| Crystal | Space group | Case | Theory | Remark | Result |
|---|---|---|---|---|---|
| atomic O adsorbed on Rh(111) precovered with 6.0 O per nm² | - | 1.01 nm² cell | rev-vdW-DF2 | this method missed its lab check on clean surfaces | energy of formation from H2O(g) and H2(g) 0.76 eV; coverage-induced change in adsorption energy from the clean surface (positive if weaker) 0.55 eV |
| polar orthorhombic (Pca21) HfO2 with Fe on 12.5% of the cation sites and compensating vacancies on 3.12% of the O sites | - | stress-free, one quasi-random Hf28Fe4O62 cell, single domain, axis 1 the long one and 3 along the polarization as counted from fluorite | DFT-PBEsol | not checked against measurements; the gap is narrow, which makes responses unsure | piezoelectric tensor component e33 -1.22 C m⁻²; piezoelectric tensor component e31 -1.54 C m⁻²; piezoelectric tensor component e32 -1.42 C m⁻²; piezoelectric tensor component e15 -0.14 C m⁻²; piezoelectric tensor component e24 0.47 C m⁻² |
| dissociative electron attachment to gas-phase MoOClI yielding MoOCl⁻ + I | - | - | ωB97M-V//ωB97X-D3(BJ) | not checked against measurements; a ground state's spin is unsure | thermodynamic energy threshold E_thr at 0 K 1.46 eV |
| dissociative (e,2e) reaction of gas-phase GeF2Cl leading to neutral GeF2 and the Cl⁺ ion | - | - | B2GP-PLYP-D3(BJ)//ωB97X-D3(BJ) | not checked against measurements | thermodynamic energy threshold E_thr at 0 K 14.48 eV |
| supported Ru_4 cluster on a single layer of WSe2 | - | without surface reaction | r2SCAN+rVV10 | this method missed its lab check | energy of the heaped or upright form less the flat-lying form -0.64 eV |
| amorphous ternary oxide containing indium and gallium in a mole ratio of 1 to 5 | - | Ga atom (with a share of the trapped electrons; neighbours O at 1.92, 1.95 and 2.20 Å; nearest metal Ga at 2.81 Å; 1.52 Å from the defect) at an O vacancy holding one H (charge -1; as H on metal; the missing O was bonded to 1 In and 3 Ga; nearest metals Ga at 1.5 Å, Ga at 2.1 Å, Ga at 2.1 Å, In at 2.3 Å and In at 3.5 Å) | DFT-r2SCAN | not checked against measurements; a learned potential made the glass; metals trap two of the electrons, and in HSE06 such forms are almost never as stable as charge +1; without the cell's charged background, about 0.2 eV higher per unit of positive charge; with the core hole its sign may differ | ΔEB(Ga 1s, initial state) with respect to the pristine-film Ga average 0.11 eV; Ga 1s BE shift (initial state only, same atom, defective minus pristine) -0.38 eV |
| amorphous InGaZnO_x (In/Ga/Zn molar ratio 10/1/1) | - | O atom (bonded to 4 In; 2.74 Å from the defect) (the lower in coupling of 2 such) at an O vacancy holding one H (charge +1; as H on metal; the missing O was bonded to 4 In; nearest metals In at 2.2 Å, In at 2.2 Å, In at 2.3 Å, In at 2.3 Å and In at 3.4 Å) | HSE06 on r2SCAN geometries | such values missed their lab check; a learned potential made the glass | ¹⁷O quadrupole coupling constant (C_Q) -1.57 MHz |
| clean Cu(111) surface | - | reaction RuCp2 → C10H9Ru* + H* (by C-H scission; RuCp2 = bis(cyclopentadienyl)ruthenium) at a full inhibitor layer of aniline (bound by aniline → C6H6N* + ½ H2; 5.4 per nm²), less one molecule per cell,, 1.48 nm² surface unit cell | r2SCAN+rVV10 | not checked against measurements | reaction energy to the adsorbed products, relative to the separated reactants 1.98 eV |
| complex of one oxygen vacancy and 2 hydrogen atoms near the a-Al2O3/a-SiO2 interface | - | 0.6 Å from interface 1 on the amorphous Al2O3 side | DFT-r2SCAN | one site in one model; includes a wider rearrangement of the stack; not checked against measurements | Eb relative to 2 free H atoms (positive if bound), at fixed charge q = +1 4.26 eV |
| substitutional Cl at the O site in a-InGaZnO with In:Ga:Zn = 2:1:1 | - | at an O site with original In–O bond lengths of 2.02, 2.06 and 2.12 Å | DD-PBE0 | a learned potential made the glass; not checked against measurements; one site in one model; the ion has left its site, so it's more like an interstitial near a neutral vacancy | (+/−) thermodynamic transition level below the conduction band edge -0.06 eV |
| AlB2-type VB2 | P6/mmm | - | DFT-r2SCAN | not checked against measurements | ħ²ω_p² (Drude, E ∥ a) 33.7 eV²; c-axis Drude plasma energy squared 46.6 eV² |
| tetragonal CuAl2 (copper dialuminide) | I4/mcm, tetragonal | N-O interstitial pair, structure: θ phase, supercell: 96 sites, pair distance: 2.65 Å, shared host neighbors: 2, Al neighbors: 4 for N, 4 for O | DFT-r2SCAN | not checked against measurements | binding energy (positive for attraction) 0.150 eV |